Simulation summary

compound; space group; case; theory; remark; result
Mo; Im-3m; Cu_Mo-B_i pair, 108-site cell, d_pair = 2.05 Å, 2 host neighbors in common, CN(B–Mo) = 4; r²SCAN; "not checked against measurements; the interaction reaches far, so further shells and periodic images may matter"; E_bind (> 0 attractive, < 0 repulsive) 0.001 eV
amorphous In-Ga-Zn oxide (In:Ga:Zn = 1:3:6); -; "O atom (bonded to 3 Ga; 3.57 Å from the defect) at an O vacancy (charge 0; the missing O was bonded to 1 In, 1 Ga and 2 Zn; nearest metals Zn at 1.6 Å, Zn at 1.7 Å, In at 2.2 Å, Ga at 2.4 Å and Zn at 2.8 Å)"; LAK on r2SCAN geometries; "such values missed their lab check; a learned potential made the glass"; nuclear quadrupole coupling constant C_Q of ¹⁷O 4.29 MHz
pyridine adsorbed on GaN(0001), with H on three in four of the top Ga atoms; -; undissociated, 0.95 molecules/nm²; HSE06-D3//r2SCAN+rVV10; "not checked against measurements; the slab has an unscreened polarization field; at best metastable, as a reacted form is lower in r2SCAN+rVV10; a bond of the surface opens"; adsorption energy, negative when adsorption is favourable -1.76 eV
Cd-doped layered hexagonal ZnO (8.33% of cation sites, layers held flat); -; wz (0001) in-plane lattice, ε_∥ = -3%, 1 SQS, Zn44Cd4O48; HSE06 on r2SCAN+rVV10 geometries; not checked against measurements; "VBM relative to the wurtzite film's VBM (anion-aligned) -0.06 eV; conduction-band edge referenced to that of the wurtzite film, with anion-site alignment -0.13 eV"
Si–Ge bond oxidation in SiF3-Ge(GeH3)3 (SiGe cluster model) by aqueous H2O2; -; with 3 extra water molecules treated explicitly, 1 mol L⁻¹ etchant, oxidation via a multistep mechanism; PBE0-D3(BJ)/SMD//B3LYP-D4; "this method missed its lab check; the change with temperature is unreliable; ωB97M-V's barriers for Ge and SiGe are far above those from measured etch rates"; log10 of the reaction rate per bond in 1/s from the Eyring equation at 80 °C with 1 M etchant 4.0
Mg on Hf's site near the interface of monoclinic HfO2(001) on amorphous SiO2; -; site bonded to 7 O atoms, 1.2 Å on the monoclinic HfO2 side of interface 2; HSE; one site in one model; "net magnetic moment (spin only) in charge state 0 0.00 μB; length of the shortest bond formed by the Mg atom, with O, charge state 0 1.914 Å; partial charge of the magnesium atom from intrinsic atomic orbitals, charge state 0 1.64 e"
bare (0001) β-Si3N4; -; "C atom (in C5H5; bonded to H and 2 C, and to Si of the surface) of reacted MgCp2 (split into C5H5Mg (on N and Si) and C5H5 (on Si)), coverage 0.67 × 10¹⁴ cm⁻²"; PBEsol ΔSCF on r2SCAN+rVV10 geometries; "its lab check passed, but had no case like this; the surface is metastable, as it has a lower form; other products may be lower"; C 1s BE (vs. E_vac of the adsorbate-free surface, one-point calibration to experiment) 289.65 eV
surface reaction SiHCl3* → SiHCl2* + Cl* on silicon-terminated tetragonal MoSi2(112) precovered with 8.1 CO/nm²; -; in-plane cell area 1.24 nm²; rev-vdW-DF2; "this method missed its lab check on clean surfaces' barriers; the surface itself rearranges; the layer rearranges into a lower form than its reference; an adsorbed state may be short-lived; the layer has a lower arrangement that the search missed; the barrier may be too high, as the path starts above the reactants' lowest state; counts from the reactant's rearranged layer; the top may be too high, as its layer is in a higher form than the reactant's; may include a further rebuilding of the surface; a lower path, on which other bonds change too, may exist"; activation energy from the adsorbed reactant 1.62 eV
SiH2I2 adsorbed on Ru/Si-terminated CsCl-type RuSi(110) precovered with 16.5 Ru per nm²; -; 0.97 nm² cell; optB88-vdW//rev-vdW-DF2; "the same calculation in rev-vdW-DF2 missed its lab check on clean surfaces; the program warned about an electronic state; an adsorbed state may be short-lived; it may split as it lands; it binds differently on the clean surface"; coverage-induced change in adsorption energy from the clean surface (positive if weaker) 0.17 eV
rock-salt MgO; -; nearest-neighbor Ti_Mg–V_Mg pair, charge -2, spin 1, about C2v symmetry, nucleus: O with 6 Mg at 2.09 to 2.11 Å, 4.65 Å from the atom with the most spin, mean of 4 alike; HSE; -; "isotropic hyperfine parameter a for ¹⁷O -0.43 MHz; anisotropic part b of the ¹⁷O hyperfine interaction (A∥ = a_iso + 2b) -0.13 MHz; electric quadrupole interaction constant eQV_zz/h of O-17 -0.09 MHz; local spin population from Voronoi analysis 0.001 electrons"
bilayer of GaSe-type GaInSe2 (Se-Ga-In-Se from the bottom) midway between AbbA BccB and AbbA CaaC stacking; -; atomic planes listed from the bottom, A/B/C for anions and a/b/c for cations; r2SCAN+rVV10; not checked against measurements; "energy difference ΔE from the AbbA BccB stacking order 17.33 meV per unit cell; vertical distance between the nearest atomic planes of adjacent layers 3.338 Å; electrostatic potential of the top vacuum region relative to the bottom one -484.7 mV"
initially bare Cu2O(111), after adsorbing 4.8 HBr per nm²; -; 1.24 nm² cell; HSE06//r2SCAN+rVV10; a rebuilt layer, which a real surface needn't reach; "E_VBM − E_vac for the upper half of the slab -6.68 eV; LUMO level of the upper half of the slab relative to vacuum -4.74 eV"
amorphous Ga-Zn mixed oxide with a molar Ga-to-Zn ratio of 1:2; -; "O atom (bonded to 1 Ga and 3 Zn; 3.28 Å from the defect) at an O vacancy (charge +2; the missing O was bonded to 1 Ga and 3 Zn; nearest metals Ga at 2.1 Å, Zn at 2.4 Å, Zn at 2.4 Å, Zn at 2.6 Å and Zn at 3.3 Å)"; HSE06 on r2SCAN geometries; "such values missed their lab check; a learned potential made the glass; includes a lasting rearrangement of the glass"; nuclear quadrupole coupling constant C_Q of ¹⁷O -2.42 MHz
isolated slab with 3 metal-atom layers built from bulk ferroelectric Pca21 HfO2 in the (001) orientation; -; polar direction c, 26 Å² surface cell with 1 F⁻ attached to the positive face and 1 O exchanged for F on the negative face; r2SCAN+rVV10; "not checked against measurements; the bare film is only metastable"; "formation energy per surface charge pair from the bare film and HF, with H2O as byproduct (negative values are favorable) -4.381 eV; ΔIP vs. bare film (bulk VBM reference, mean of both surfaces) -0.08 eV"
Cl/Cu(100) at a coverage of 1.0 atoms/nm²; -; recoil ejection of CuCl from the surface, kick along the outward normal to the group CuCl as a whole with ligands that it shared with its neighbours, which has 8 Cu-Cu and 3 Cl-Cu bonds to the surface and whose Cu lies 1.67 Å below the highest atom, 1.01 nm² cell at 0 K; r2SCAN molecular dynamics; "this method missed its lab check on differences between elements' cohesive energies; the threshold for a recoil of one of its atoms alone could be quite different"; "threshold recoil energy 4.97 eV; recoil threshold energy normalised by the frozen-atom removal energy 0.97"
gaseous ReO3Me; -; name: methyltrioxorhenium; binary-encounter-Bethe (BEB) theory on Hartree-Fock orbitals with an ωB97M-V threshold; not checked against measurements; "⟨σ_ion v⟩ for Maxwellian electrons at kT_e = 2 eV 8.8e-17 m³/s; ⟨σ_ion v⟩ for Maxwellian electrons at kT_e = 3 eV 1e-15 m³/s; ⟨σ_ion v⟩ for Maxwellian electrons at kT_e = 5 eV 8.6e-15 m³/s; ⟨σ_ion v⟩ for Maxwellian electrons at kT_e = 10 eV 5.6e-14 m³/s"
cubic BN (F-43m) with Zn on 1.56% of the B sites (1.3×10²¹ cm⁻³); -; periodic array of neutral dopants, at the undoped r2SCAN lattice, no spin-orbit coupling; LAK on r2SCAN geometries; "not checked against measurements; its carriers are neither clearly free nor bound; the valence band edge is ill-defined"; "theoretical centre of gravity of the minority-spin impurity band in the band gap above the top of the valence band 0.36 eV; theoretical E_min − E_V for the minority-spin impurity band in the band gap 0.26 eV; theoretical upper edge of the minority-spin impurity band in the gap, measured from the valence band maximum 0.49 eV; fractional occupancy of the in-gap impurity band in the minority-spin channel 51 %; in-gap IB weight on Zn (minority spin, ↓) 19 %; projection of the spin-down (minority) in-gap impurity band onto the atoms adjacent to Zn 38 %"
Si2N2O; Cmc2_1; F_O, overall spin moment 1 μB when the defect charge is 0, 0 μB when it is -1, metastable arrangement when it is 0; HISS + one-dimensional multiphonon theory with HSE06 coupling; "one charge is never the lowest (negative U); it has rearranged away from the named sites; one vibration describes it poorly; from an extrapolated curve; other routes probably dominate; such values missed their lab check badly, and real capture can be far faster"; direct multiphonon hole capture cross-section at 300 K, charge state -1 7.5e-16 cm²
uncoated RuAl(110) substrate; -; ordered monolayer of the thiol C12H23F3S (R-SH → RS* + ½ H2, R = 12,12,12-trifluorododecyl), 1-molecule cell, 3.99 molecules/nm²; optB88-vdW on rev-vdW-DF2 geometries; "not checked against measurements; r2SCAN+rVV10's magnetism here may be an artefact"; average reaction energy per adsorbate (uncoated surface and gas as reference, negative = favourable) -3.53 eV
amorphous Ga-Zn mixed oxide with a molar Ga-to-Zn ratio of 1:5; -; "Zn atom (bonded to 4 O; 3.49 Å from the defect) at interstitial H (charge -1; as H on metal; nearest metals Zn at 1.7 Å, Zn at 1.7 Å, Zn at 2.2 Å, Zn at 2.8 Å and Zn at 3.4 Å)"; r²SCAN; "not checked against measurements; a learned potential made the glass; usually not the lowest form at this charge; without the cell's charged background, about 0.2 eV higher per unit of positive charge; with the core hole its sign may differ"; "Zn 1s BE shift (initial state only) vs. mean Zn BE of the defect-free film -0.22 eV; initial-state Zn 1s core-level binding energy shift relative to the same atom in the defect-free structure 0.10 eV"
monoclinic Ga2O3; -; K_Ga, charge +2, spin 2, on the Ga site with 4 O at a mean 1.84 Å, about C1 symmetry, nucleus: O with 2 Ga at 1.87 to 1.96 Å and 1 K at 2.36 Å, 3.69 Å from the atom with the most spin; HSE; "a lower, rearranged state exists; the ground state is unsure"; PAW-sphere p spin population of the atom 0.661 electrons
an intermediate of the gas-phase ligand exchange Al(C2H5)2F + Zn(C2H5)2 → Al(C2H5)3 + Zn(C2H5)F; -; singlet, with both the old and the new bonds, off the path; ωB97M-V//ωB97X-D3(BJ); not checked against measurements; enthalpy at 298 K with respect to the infinitely separated reactants -67.0 kJ/mol
zinc-blende GaAs; -; nearest-neighbor B_Ga–Ga_As pair, charge -1, spin 1/2, about Cs symmetry, nucleus: As with 4 Ga at 2.46 Å, 8.01 Å from the atom with the most spin, mean of 2 alike; DD-PBE0 on HSE06 geometries; the isotropic part lacks core polarization; "Fermi contact hyperfine constant of ⁷⁵As 12.1 MHz; b(⁷⁵As) (anisotropic hf term, A∥ = a + 2b) 8.75 MHz"
α-quartz SiO2; P3221; S on O's site next to Sn on Si's site, net spin 0 μB at charge +2 and 1 μB at charge +1, in a metastable form at charge +2; HSE; "it has rearranged away from the named sites; one charge is never the lowest (negative U); such values missed their lab check"; E(q = +1, R_eq of q = +2) − E(q = +1, R_eq of q = +1) 3.46 eV
diffusion of the pair of substitutional Cl and a vacancy on N sites along the (11-21) twin boundary in WC-type TaN; -; -; GGA-PBEsol; not checked against measurements; "migration energy along [1-100] 3.93 eV; migration energy along [11-2-6] 5.50 eV"
stibnite (Sb2S3); -; Rh_Sb, substitutional on Wyckoff letter c (multiplicity 4), sulfur coordination number 5, mean neighbour distance 2.70 Å; HSE; this charge state isn't settled; "nearest-neighbour Rh–S distance, charge state +2 2.23 Å; displacement of Rh from the lattice site in charge state +2 0.45 Å; nearest-neighbour Rh–S distance, charge state 0 2.23 Å; displacement of Rh from the lattice site in charge state 0 0.34 Å; nearest-neighbour Rh–S distance, charge state -4 2.32 Å; displacement of Rh from the lattice site in charge state -4 0.43 Å"
Si(111), with one Cl on each top Si atom, then modified (Cl replaced by F: 5.2 per nm²); -; recoil ejection of SiF from the surface, kick along the outward normal to the group SiF as a whole, which has 3 Si-Si bonds to the surface and whose Si lies 2.06 Å below the highest atom, 1.15 nm² cell at 0 K; HSE06 on r2SCAN geometries; the same calculation in r2SCAN missed its lab check on differences between elements' cohesive energies; frozen-fragment dissociation energy for loss of neutral SiF 6.24 eV
amorphous Al2O3 MIM capacitor with W(110) electrodes; -; "W atom (bonded to 1 O at 2.23 Å, 8 W at 2.67 to 3.27 Å and 2 Al at 3.00 to 3.13 Å; in the electrode's outer plane) in a stack"; r2SCAN ΔSCF; "atoms' shifts narrowly missed their lab check; one small model of the interface; the stack has a lower, rebuilt form"; "W 4f7/2 CEBE (zero at E_F, scale calibrated to one measured line) 31.20 eV; W 4f chemical shift from the mean binding energy in the electrode interior 0.10 eV"
C; Fd-3m; Cr_C, total magnetic moment 2 μB for q = 0 and 1 μB for q = -1; DD-r2SCAN; such values missed their lab check; "emission linewidth at 0 K for electron capture by the 0 charge state 0.12 eV; PL band width W(0 K) for hole capture by the -1 state 0.12 eV"
amorphous In-Zn mixed oxide with a molar In-to-Zn ratio of 1:3; -; O atom (bonded to 1 In and 3 Zn at 1.93 to 2.18 Å), no defects, quench #7; r²SCAN; "such values missed their lab check; a learned potential made the glass"; "nuclear quadrupole coupling constant C_Q of ¹⁷O -1.43 MHz; η_Q 0.84"
thermal ALD of NiAl on Al-terminated NiAl(100) from Ni(Me-amd)2, then Al(N(CH3)2)3, then H2; -; doses: 10 Pa for 2 s then 100 Pa for 10 s then 100 Pa for 10 s, with 5 s purges, Me-amd: N,N'-dimethylacetamidinate; a mean-field microkinetic model on optB88-vdW//rev-vdW-DF2 (worse than guessing on published processes); "this model missed its lab check; growth from the precursor alone may be false; the precursor already loosens a ligand as it lands; the model has no sink for the precursor's carbon, so any that stays limits growth; saturation is unsure, as dense layers rebuild the surface; self-limited growth, off the film's composition, with solid C favoured; growth that counts as self-limited may still rise with the dose"; "net Al loading per cycle at T = 400 °C 5.3 atoms/nm²; net Ni loading per cycle at T = 400 °C 3.4 atoms/nm²"
ScF3(100) at its fivefold site; -; ligand transfer F* + HBr → Br* + HF, which hands Br to a top Sc atom (originally bonded to 5 F), surface area of 1.62 nm² per cell; r2SCAN+rVV10; "this method missed its lab check on barriers; a higher saddle may lie on the way; a lower path may exist; the saddle covers only a later part of the step; the saddle may be that of another motion"; "activation energy from the initial state 0.68 eV; E_TS − E_separated reactants -0.33 eV"